{"formula": "NiSbO4", "sg": "I4_1md", "xc": "r²SCAN+U", "electric field gradient Vzz at Ni [×10²¹ V/m²]": -1.90, "EFG asymmetry parameter η at the Ni site": 0.23, "magnitude of the Ni quadrupole coupling constant [MHz]": 7.44, "highest zero-field quadrupole resonance frequency of the Ni nuclei [MHz]": 3.75, "electric field gradient Vzz at Sb [×10²¹ V/m²]": -7.65, "EFG asymmetry parameter η at the Sb site": 0.62}